When CaMg$_2$PBi [P3m1] is calculated with LAK, the conduction-band effective mass is 0.39 m_e.